Simulation summary

1. triclinic AgSBr3 in P-1: r²SCAN+rVV10 plasma energy 1.81 eV, rms band velocity at the Fermi level 3.59 ×10⁵ m/s, figure of merit ρ0λ 55.5 ×10⁻¹⁶ Ω m², minimum plasma frequency 0.30 eV, largest intraband plasma frequency 2.94 eV, ρλ product along the best axis 21.7 ×10⁻¹⁶ Ω m²
2. orthorhombic La2Ag3 in Fdd2: r2SCAN plasma energy 2.17 eV, rms band velocity at the Fermi level 2.07 ×10⁵ m/s, figure of merit ρ0λ 23.5 ×10⁻¹⁶ Ω m², minimum plasma frequency 1.99 eV, largest intraband plasma frequency 2.47 eV, ρλ product along the best axis 19.1 ×10⁻¹⁶ Ω m²
3. EuTiN2 in Pmmn: r2SCAN plasma energy 1.21 eV, rms band velocity at the Fermi level 1.92 ×10⁵ m/s, figure of merit ρ0λ 84.5 ×10⁻¹⁶ Ω m², minimum plasma frequency 0.46 eV, largest intraband plasma frequency 1.54 eV, ρλ product along the best axis 50.9 ×10⁻¹⁶ Ω m²
4. orthorhombic La4AsP2O in Cmcm: r²SCAN+rVV10 plasma energy 2.11 eV, rms band velocity at the Fermi level 3.34 ×10⁵ m/s, figure of merit ρ0λ 39.4 ×10⁻¹⁶ Ω m², minimum plasma frequency 0.92 eV, largest intraband plasma frequency 2.81 eV, ρλ product along the best axis 22.8 ×10⁻¹⁶ Ω m²
5. monoclinic Nb4BSe5 in C2/m: r2SCAN plasma energy 2.17 eV, rms band velocity at the Fermi level 4.17 ×10⁵ m/s, figure of merit ρ0λ 46.3 ×10⁻¹⁶ Ω m², minimum plasma frequency 0.82 eV, largest intraband plasma frequency 3.36 eV, ρλ product along the best axis 21.7 ×10⁻¹⁶ Ω m²
6. hexagonal DyCuSn in P63mc: r2SCAN plasma energy 2.01 eV, rms band velocity at the Fermi level 5.35 ×10⁵ m/s, figure of merit ρ0λ 72.5 ×10⁻¹⁶ Ω m², minimum plasma frequency 1.33 eV, largest intraband plasma frequency 2.27 eV, ρλ product along the best axis 58.7 ×10⁻¹⁶ Ω m²
7. tetragonal HfZr2AuN in P4/mmm: r2SCAN plasma energy 3.84 eV, rms band velocity at the Fermi level 4.30 ×10⁵ m/s, figure of merit ρ0λ 14.7 ×10⁻¹⁶ Ω m², minimum plasma frequency 3.67 eV, largest intraband plasma frequency 3.93 eV, ρλ product along the best axis 14.2 ×10⁻¹⁶ Ω m²
8. tetragonal NiRu2Al3 in P4/mmm: r2SCAN plasma energy 5.51 eV, rms band velocity at the Fermi level 5.43 ×10⁵ m/s, figure of merit ρ0λ 9.98 ×10⁻¹⁶ Ω m², minimum plasma frequency 4.36 eV, largest intraband plasma frequency 6.00 eV, ρλ product along the best axis 8.24 ×10⁻¹⁶ Ω m²
9. trigonal Sc2HfRu3 in P-3m1: r2SCAN plasma energy 5.87 eV, rms band velocity at the Fermi level 6.37 ×10⁵ m/s, figure of merit ρ0λ 9.79 ×10⁻¹⁶ Ω m², minimum plasma frequency 5.77 eV, largest intraband plasma frequency 6.08 eV, ρλ product along the best axis 9.60 ×10⁻¹⁶ Ω m²
10. tetragonal Ca4Ag3Ga in P4/mmm: r2SCAN plasma energy 5.44 eV, rms band velocity at the Fermi level 6.75 ×10⁵ m/s, figure of merit ρ0λ 12.9 ×10⁻¹⁶ Ω m², minimum plasma frequency 4.63 eV, largest intraband plasma frequency 5.80 eV, ρλ product along the best axis 10.9 ×10⁻¹⁶ Ω m²
11. cubic MgPtCuGa in F-43m: r2SCAN plasma energy 8.09 eV, rms band velocity at the Fermi level 11.3 ×10⁵ m/s, figure of merit ρ0λ 8.53 ×10⁻¹⁶ Ω m²
12. tetragonal LaMg2Ag2 in I4/mmm: r2SCAN plasma energy 5.18 eV, rms band velocity at the Fermi level 5.82 ×10⁵ m/s, figure of merit ρ0λ 11.2 ×10⁻¹⁶ Ω m², minimum plasma frequency 5.06 eV, largest intraband plasma frequency 5.24 eV, ρλ product along the best axis 10.8 ×10⁻¹⁶ Ω m²
13. cubic Ta6SnSb in Pm-3: r2SCAN plasma energy 3.30 eV, rms band velocity at the Fermi level 3.32 ×10⁵ m/s, figure of merit ρ0λ 16.7 ×10⁻¹⁶ Ω m²
14. trigonal Cs3Cu2MnCl9 in P-3m1: r²SCAN+U+rVV10 plasma energy 1.86 eV, rms band velocity at the Fermi level 4.49 ×10⁵ m/s, figure of merit ρ0λ 64.9 ×10⁻¹⁶ Ω m², transport spin polarization 100 %
15. MgZrAu4 in Cmmm: r2SCAN plasma energy 4.24 eV, rms band velocity at the Fermi level 6.14 ×10⁵ m/s, figure of merit ρ0λ 18.6 ×10⁻¹⁶ Ω m², minimum plasma frequency 3.90 eV, largest intraband plasma frequency 4.73 eV, ρλ product along the best axis 15.3 ×10⁻¹⁶ Ω m²
16. orthorhombic Rh2Pt3Cu3 in Immm: r2SCAN plasma energy 3.80 eV, rms band velocity at the Fermi level 3.60 ×10⁵ m/s, figure of merit ρ0λ 13.7 ×10⁻¹⁶ Ω m², minimum plasma frequency 2.50 eV, largest intraband plasma frequency 4.33 eV, ρλ product along the best axis 11.0 ×10⁻¹⁶ Ω m²